First-principles data

melt-quenched amorphous InGaZnO4 (quench rate 3 K/ps), O atom (bonded to 1 In, 1 Ga and 1 Zn; 3.77 Å from the defect) at interstitial H (charge -1; as H on metal; nearest metals Zn at 1.6 Å, Ga at 2.0 Å, Zn at 2.2 Å, Zn at 2.8 Å and Ga at 2.9 Å)
functional: LAK on r²SCAN geometries
remark: such values missed their lab check; a learned potential made the glass; usually not the lowest form at this charge
nuclear quadrupole coupling constant C_Q of ¹⁷O: 4.08 MHz

amorphous In-Ga-Zn oxide (In:Ga:Zn = 5:1:6), O atom (bonded to 3 In and 1 Ga; 2.72 Å from the defect) at an O vacancy (charge 0; the missing O was bonded to 2 In, 1 Ga and 1 Zn; nearest metals Ga at 1.6 Å, In at 1.8 Å, Zn at 2.3 Å, In at 2.7 Å and In at 3.5 Å)
functional: r²SCAN
remark: such values missed their lab check; a learned potential made the glass; the sign means little, as η is near 1
nuclear quadrupole coupling constant C_Q of ¹⁷O: -1.38 MHz
η (EFG): 0.95

amorphous indium-gallium oxide (2:1 In:Ga), O atom (bonded to 3 In and 1 Ga; 3.60 Å from the defect) at interstitial H (charge -1; as H on metal; nearest metals In at 1.8 Å, In at 2.2 Å, Ga at 2.3 Å, In at 2.6 Å and Ga at 3.5 Å)
functional: HSE06 on r²SCAN geometries
remark: such values missed their lab check; a learned potential made the glass; usually not the lowest form at this charge
nuclear quadrupole coupling constant C_Q of ¹⁷O: -4.09 MHz

am-In2O3, O atom (bonded to 4 In; 3.07 Å from the defect) at interstitial H (charge -1; as H on metal; nearest metals In at 1.9 Å, In at 2.0 Å, In at 2.9 Å, In at 3.1 Å and In at 3.1 Å)
functional: HSE06 on r²SCAN geometries
remark: such values missed their lab check; a learned potential made the glass; usually not the lowest form at this charge
nuclear quadrupole coupling constant C_Q of ¹⁷O: -2.22 MHz

amorphous In-Ga-Zn oxide (In:Ga:Zn = 1:2:1), O atom (bonded to 1 In and 2 Ga; 2.81 Å from the defect) at interstitial H (charge -1; as a hydroxyl; nearest metals Ga at 2.5 Å, Ga at 2.6 Å, Zn at 2.6 Å, In at 2.8 Å and Ga at 2.8 Å)
functional: HSE06 on r²SCAN geometries
remark: such values missed their lab check; a learned potential made the glass; it may ionize in a larger cell; metals trap two of the electrons, and in HSE06 such forms are almost never as stable as charge +1
nuclear quadrupole coupling constant C_Q of ¹⁷O: 5.59 MHz

non-crystalline In–Ga–Zn oxide with [In]:[Ga]:[Zn] = 4:2:3, O atom (bonded to 2 In and 2 Zn; 2.98 Å from the defect) at interstitial H (charge +1; as a hydroxyl; nearest metals Zn at 2.2 Å, Zn at 2.6 Å, In at 2.6 Å, In at 2.7 Å and In at 2.8 Å)
functional: LAK on r²SCAN geometries
remark: such values missed their lab check; a learned potential made the glass; the sign means little, as η is near 1
nuclear quadrupole coupling constant C_Q of ¹⁷O: -1.66 MHz

amorphous Ga2O3, O atom (bonded to 3 Ga; 3.65 Å from the defect) at an O vacancy (charge +2; the missing O was bonded to 3 Ga; nearest metals Ga at 2.4 Å, Ga at 2.4 Å, Ga at 3.0 Å, Ga at 3.2 Å and Ga at 3.5 Å)
functional: HSE06 on r²SCAN geometries
remark: such values missed their lab check; a learned potential made the glass; includes a lasting rearrangement of the glass
nuclear quadrupole coupling constant C_Q of ¹⁷O: 4.64 MHz

amorphous Ga-Zn oxide (Ga:Zn = 5:1), O atom (bonded to 2 Ga and 2 Zn at 1.87 to 2.26 Å), defect-free, quenched sample 1
functional: HSE06 on r²SCAN geometries
remark: such values missed their lab check; a learned potential made the glass
nuclear quadrupole coupling constant C_Q of ¹⁷O: 3.64 MHz

non-crystalline In–Ga–Zn oxide with [In]:[Ga]:[Zn] = 2:2:1, O atom (bonded to 2 In and 1 Ga; to 3 In and 1 Ga without the defect; 2.90 Å from the defect) at interstitial H (charge -1; as a hydroxyl; nearest metals Ga at 2.4 Å, Zn at 2.4 Å, Ga at 2.6 Å, In at 2.8 Å and Zn at 2.9 Å)
functional: r²SCAN
remark: such values missed their lab check; a learned potential made the glass; it may ionize in a larger cell; metals trap two of the electrons, and in HSE06 such forms are almost never as stable as charge +1
nuclear quadrupole coupling constant C_Q of ¹⁷O: 5.14 MHz
η (EFG): 0.38

non-crystalline In–Ga–Zn oxide with [In]:[Ga]:[Zn] = 2:1:1, O atom (bonded to 2 In and 2 Ga at 1.99 to 2.17 Å), defect-free, quenched sample 2
functional: r²SCAN
remark: such values missed their lab check; a learned potential made the glass
nuclear quadrupole coupling constant C_Q of ¹⁷O: 1.95 MHz
η (EFG): 0.69

amorphous In-Zn oxide (In:Zn = 1:3), O atom (bonded to 2 In and 2 Zn; 3.05 Å from the defect) at an O vacancy (charge +2; the missing O was bonded to 1 In and 3 Zn; nearest metals Zn at 1.9 Å, In at 2.6 Å, Zn at 2.7 Å, Zn at 2.7 Å and Zn at 3.1 Å)
functional: HSE06 on r²SCAN geometries
remark: such values missed their lab check; a learned potential made the glass
nuclear quadrupole coupling constant C_Q of ¹⁷O: -2.21 MHz

non-crystalline In–Ga–Zn oxide with [In]:[Ga]:[Zn] = 4:1:1, O atom (bonded to 2 In and 1 Ga at 1.93 to 2.15 Å), defect-free, quenched sample 1
functional: LAK on r²SCAN geometries
remark: such values missed their lab check; a learned potential made the glass
nuclear quadrupole coupling constant C_Q of ¹⁷O: 2.66 MHz

non-crystalline In–Ga–Zn oxide with [In]:[Ga]:[Zn] = 1:3:6, O atom (bonded to 1 Ga and 2 Zn at 1.81 to 1.96 Å), defect-free, quenched sample 4
functional: r²SCAN
remark: such values missed their lab check; a learned potential made the glass
nuclear quadrupole coupling constant C_Q of ¹⁷O: 4.78 MHz
η (EFG): 0.62

amorphous indium-zinc oxide (1:5 In:Zn), O atom (bonded to 1 In and 3 Zn; 2.73 Å from the defect) at interstitial H (charge -1; as H on metal; nearest metals Zn at 1.6 Å, Zn at 1.7 Å, Zn at 2.7 Å, Zn at 2.7 Å and Zn at 2.8 Å)
functional: HSE06 on r²SCAN geometries
remark: such values missed their lab check; a learned potential made the glass; usually not the lowest form at this charge
nuclear quadrupole coupling constant C_Q of ¹⁷O: -1.74 MHz

amorphous indium-zinc oxide (2:1 In:Zn), O atom (bonded to 2 In and 2 Zn; 2.79 Å from the defect) at an O vacancy holding two H (charge +2; as one H on metal and a hydroxyl; the missing O was bonded to 2 In and 2 Zn; nearest metals In at 2.0 Å, Zn at 2.1 Å, In at 2.7 Å, Zn at 3.3 Å and Zn at 3.4 Å)
functional: r²SCAN
remark: such values missed their lab check; a learned potential made the glass
nuclear quadrupole coupling constant C_Q of ¹⁷O: -2.02 MHz
η (EFG): 0.49

non-crystalline In–Ga–Zn oxide with [In]:[Ga]:[Zn] = 5:1:3, O atom (bonded to 2 In and 2 Zn; 3.23 Å from the defect) at interstitial H (charge -1; as a hydroxyl; nearest metals Zn at 2.4 Å, Zn at 2.5 Å, In at 2.5 Å, In at 2.9 Å and In at 3.3 Å)
functional: HSE06 on r²SCAN geometries
remark: such values missed their lab check; a learned potential made the glass; it may ionize in a larger cell; metals trap two of the electrons, and in HSE06 such forms are almost never as stable as charge +1; includes a lasting rearrangement of the glass
nuclear quadrupole coupling constant C_Q of ¹⁷O: -3.08 MHz

non-crystalline In–Ga–Zn oxide with [In]:[Ga]:[Zn] = 1:3:2, O atom (bonded to 3 Ga; 3.49 Å from the defect) at an O vacancy holding two H (charge +2; as one H on metal and a hydroxyl; the missing O was bonded to 2 In, 1 Ga and 1 Zn; nearest metals Ga at 1.7 Å, In at 2.2 Å, Zn at 2.6 Å, In at 2.7 Å and Ga at 3.7 Å)
functional: HSE06 on r²SCAN geometries
remark: such values missed their lab check; a learned potential made the glass
nuclear quadrupole coupling constant C_Q of ¹⁷O: 4.52 MHz

amorphous In-Zn oxide (In:Zn = 1:1), O atom (neighbours Zn at 2.04 Å (which has 5 O), In at 2.06 Å (5 O), Zn at 2.15 Å (5 O), In at 2.21 Å (5 O); 2.55 Å from the defect) at interstitial H (charge -1; as H on metal; nearest metals In at 1.8 Å, Zn at 1.9 Å, In at 2.5 Å, In at 2.8 Å and Zn at 2.8 Å)
functional: r²SCAN
remark: such values missed their lab check; a learned potential made the glass; usually not the lowest form at this charge; the sign means little, as η is near 1
nuclear quadrupole coupling constant C_Q of ¹⁷O: 2.34 MHz
η (EFG): 0.97

non-crystalline In–Ga–Zn oxide with [In]:[Ga]:[Zn] = 2:3:1, O atom (bonded to 3 Ga at 1.86 to 1.91 Å), defect-free, quenched sample 1
functional: LAK on r²SCAN geometries
remark: such values missed their lab check; a learned potential made the glass
nuclear quadrupole coupling constant C_Q of ¹⁷O: 4.77 MHz

amorphous indium-gallium oxide (1:2 In:Ga), O atom (bonded to 3 Ga at 1.84 to 1.98 Å), defect-free, quenched sample 1
functional: LAK on r²SCAN geometries
remark: such values missed their lab check; a learned potential made the glass
nuclear quadrupole coupling constant C_Q of ¹⁷O: 3.67 MHz

non-crystalline In–Ga–Zn oxide with [In]:[Ga]:[Zn] = 3:1:2, O atom (bonded to 2 In and 1 Ga; 3.12 Å from the defect) at an O vacancy (charge 0; the missing O was bonded to 3 In; nearest metals In at 1.8 Å, In at 1.8 Å, In at 2.1 Å, Ga at 3.6 Å and Zn at 3.7 Å)
functional: r²SCAN
remark: such values missed their lab check; a learned potential made the glass
nuclear quadrupole coupling constant C_Q of ¹⁷O: 4.71 MHz
η (EFG): 0.55

non-crystalline In–Ga–Zn oxide with [In]:[Ga]:[Zn] = 2:1:2, O atom (bonded to 1 In and 3 Zn; 3.34 Å from the defect) at an O vacancy holding one H (charge +1; as H on metal; the missing O was bonded to 2 In and 2 Zn; nearest metals Zn at 1.8 Å, Zn at 1.9 Å, In at 2.2 Å, In at 2.6 Å and Ga at 3.4 Å)
functional: LAK on r²SCAN geometries
remark: such values missed their lab check; a learned potential made the glass; the sign means little, as η is near 1
nuclear quadrupole coupling constant C_Q of ¹⁷O: -1.87 MHz

amorphous gallium-zinc oxide (1:5 Ga:Zn), O atom (bonded to 1 Ga and 3 Zn; 2.52 Å from the defect) at interstitial H (charge -1; as a hydroxyl; nearest metals Zn at 2.4 Å, Zn at 2.4 Å, Zn at 2.4 Å, Ga at 2.9 Å and Zn at 2.9 Å)
functional: LAK on r²SCAN geometries
remark: such values missed their lab check; a learned potential made the glass; metals trap two of the electrons, and in HSE06 such forms are almost never as stable as charge +1
nuclear quadrupole coupling constant C_Q of ¹⁷O: 2.93 MHz

amorphous indium-gallium oxide (1:5 In:Ga), O atom (bonded to 1 In and 2 Ga; 3.80 Å from the defect) at an O vacancy holding one H (charge -1; as H on metal; the missing O was bonded to 3 Ga; nearest metals Ga at 2.1 Å, Ga at 2.2 Å, Ga at 2.3 Å, Ga at 3.1 Å and Ga at 3.7 Å)
functional: LAK on r²SCAN geometries
remark: such values missed their lab check; a learned potential made the glass; metals trap two of the electrons, and in HSE06 such forms are almost never as stable as charge +1; includes a lasting rearrangement of the glass
nuclear quadrupole coupling constant C_Q of ¹⁷O: 3.48 MHz